First-principles data

According to r²SCAN+SOC, MgLu2GeO6 [R3] (+1.2% (0001) biaxial strain) has a computed smallest direct gap of 4.747 eV.
At the vdW-DF-cx level, the potassium copper hydride KCuH2 [C2/m] shows a computed smallest direct gap of 1.651 eV.
According to hybrid DFT (HSE06), ordered Zn0.25Hg0.75Te [Amm2] has a computed smallest direct gap of 0.455 eV.
At the sX-LDA level, Ga3Al2P4As [R3m] shows a computed smallest direct gap of 2.066 eV.